r2SCAN gives TaCoSi (space group Cmcm) a transverse elastic wave velocity in the polycrystal of 3.660 km/s and a Debye temperature derived from elastic moduli of 513.1 K. PBEsol gives Fe$_{2}$Mn (space group C2/m) a transverse elastic wave velocity in the polycrystal of 4.261 km/s and a Debye temperature derived from elastic moduli of 643.8 K. rev-vdW-DF2 gives Ag$_{2}$N$_{2}$C$_{2}$SO (space group Pm) a transverse elastic wave velocity in the polycrystal of 1.051 km/s and a Debye temperature derived from elastic moduli of 136.8 K. PBEsol gives In4MnPd5 (space group P4/mmm) (remark: not the ground state) a transverse elastic wave velocity in the polycrystal of 1.835 km/s and a Debye temperature derived from elastic moduli of 242.2 K.